Computed values

compound	case	theory	remark	result
the gas-phase reaction Si3H8 + HF → SiH(SiH3)2F + H2	-	r2SCAN-D4//PBE0-D3(BJ)	not checked against measurements; the barrier from the reactants' complex may be much higher	activation enthalpy at 298 K (one step, from separated reactants) 114.4 kJ/mol
gas-phase reaction PdCp(allyl) + NH3 → Pd(allyl)(NH2) + CpH	-	ωB97M-V//PBE0-D3(BJ)	not checked against measurements; the saddle lies below the separated products; the barrier from the reactants' complex may be much higher	activation enthalpy at 298 K (one step, from separated reactants) 88.9 kJ/mol; Gibbs energy of activation at 298 K and 1 bar (one step, from separated reactants) 135 kJ/mol; Gibbs energy of activation at 500 K and 1 bar (one step, from separated reactants) 166 kJ/mol; Gibbs energy of activation at 700 K and 1 bar (one step, from separated reactants) 197 kJ/mol
the gas-phase reaction Zr(NEt2)(OMe)3 → Zr(NHEt)(OMe)3 + C2H4	-	CCSD(T)//PBE0-D3(BJ)	not checked against measurements	activation enthalpy at 298 K (one step) 273.8 kJ/mol
gas-phase reaction AlMe2(OiPr) + HF → AlMeF(OiPr) + CH4	-	r2SCAN-D4//PBE0-D3(BJ)	not checked against measurements; the reactants first form a complex; the barrier from the reactants' complex may be much higher	activation enthalpy at 298 K (one step, from separated reactants) -33.9 kJ/mol
gas-phase reaction Mo(NtBu)2(StBu)2 + NH3 → Mo(NtBu)2(NH2)(StBu) + tBuSH	-	PBE0-D3(BJ)	not checked against measurements; the barrier from the reactants' complex may be much higher	activation enthalpy at 298 K (one step, from separated reactants) 85.1 kJ/mol; activation entropy at 298 K and 1 bar (one step, from separated reactants) -152 J/(mol K)
gas-phase protolysis Rh(acac)3 + HCl → Rh(acac)2Cl + Hacac	Hacac: acetylacetone (enol), acac: acetylacetonate	PBE0-D3(BJ)//ωB97X-D3(BJ)	the same calculation in ωB97M-V missed its lab check on activation energies	activation enthalpy at 298 K (from separated reactants, singlet path) 91.3 kJ/mol
gas-phase oxidative addition of HCl to Rh(acac) to give RhH(acac)Cl	acac: acetylacetonate	r2SCAN-D4//ωB97X-D3(BJ)	the same calculation in ωB97M-V missed its lab check on activation energies; a ground state's spin is unsure	activation enthalpy at 298 K (from separated reactants, triplet path) -89.5 kJ/mol
gas-phase reaction AsH2(tBu) + HF → AsH2F + isobutane	-	ωB97M-V//PBE0-D3(BJ)	not checked against measurements; the barrier from the reactants' complex may be much higher	activation enthalpy at 298 K (one step, from separated reactants) 225.7 kJ/mol; Gibbs energy of activation at 298 K and 1 bar (one step, from separated reactants) 266 kJ/mol; Gibbs energy of activation at 500 K and 1 bar (one step, from separated reactants) 295 kJ/mol; Gibbs energy of activation at 700 K and 1 bar (one step, from separated reactants) 323 kJ/mol